Calculated properties

## Al(Me-amd)(C2H5) adsorbed on Al/Cu-terminated θ-CuAl2(101), Me-amd: N,N'-dimethylacetamidinate
rev-vdW-DF2 results
shortest adsorbate-to-substrate Al–Cu bond distance: 2.37 Å
shortest Al_ads–Al_surf distance: 2.91 Å
shortest adsorbate-to-substrate N–Al bond distance: 2.07 Å
length of the longest Al-C bond within the adsorbed species: 2.47 Å
longest C-C bond length in the adsorbate: 1.53 Å
length of the longest Al-N bond within the adsorbed species: 2.07 Å